## amorphous silicon oxycarbide with 9% C and no H (modelled as Si42C10O64), one Xe atom
transition-state theory on r²SCAN on r²SCAN+rVV10 geometries results
remark: not checked against measurements; the glass is a bond-switching model; uncertain by an order of magnitude or more; a real film may be far more permeable; in some cells the top is approximate, as no saddle converged
log10 permeability in mol/(m s Pa) at 200 °C (dilute-gas limit, median of 5 cells): -40.4
log10 permeability in mol/(m s Pa) at 400 °C (dilute-gas limit, median of 5 cells): -32.6
log10 permeability in mol/(m s Pa) at 900 °C (dilute-gas limit, median of 5 cells): -24.8

## clean (2×1)-reconstructed Si₀.₅Ge₀.₅(001) under −2.0% epitaxial strain, matched to Si, reaction SiH4(g) → SiH3* + H* (dissociative adsorption) at the two atoms of one dimer (bare Ge and bare Ge), lateral cell area of 2.36 nm²
r²SCAN+rVV10 results
remark: one random arrangement of the alloy
zero-point energy correction to the activation energy from the adsorbed state: -0.03 eV
zero-point vibrational energy (ZPVE) correction to the TS energy, relative to the separated reactants: 0.00 eV
zero-point energy correction to the adsorption energy before reaction: 0.03 eV
ZPE correction to the reaction energy, separated reactants → product: 0.04 eV